Calculated properties

diamond cubic Si in Fd-3m, Mn on Si's site, charge -1, spin 2, about Cs symmetry, nucleus: Si with 3 Si at 2.32 to 2.36 Å and 1 Mn at 2.43 Å, 2.43 Å from the atom with the most spin, mean of 2 alike by DD-PBE0 on HSE06 geometries (remark: may be spin-contaminated) => Voronoi spin population of the atom -0.014 electrons